Simulation summary

Task: estimate the r2SCAN on r2SCAN+rVV10 geometries result for a surface Ru atom (bonded to 9 Ru, and to O of the adsorbate; 1.1 Å below the adsorbate-free surface's top heavy atom) beside intact adsorbed MoOCl4 on (2×2)-O/Ru(0001) (0.25 ML, hcp hollow) (coverage 0.99 × 10¹⁴ cm⁻²) (remark: at best metastable, as a reacted form is lower).
Answer: initial-state Bader charge of Ru (no core hole) 0.19 e and Bader charge of Ru with the core hole (hole charge included) -0.11 e

Q: What does r2SCAN on r2SCAN+rVV10 geometries give for a surface Ru atom (bonded to 6 Al and 4 Ru, and to Cl of the adsorbate; 0.2 Å above the adsorbate-free surface's top heavy atom; one of 4 alike) beside intact adsorbed NbCl5 on bare RuAl(110) surface (coverage 1.00 × 10¹⁴ cm⁻²) (remark: at best metastable, as a reacted form is lower)?
A: The initial-state Bader charge of Ru (no core hole) is -1.44 e and the Bader charge of Ru with the core hole (hole charge included) is -1.32 e.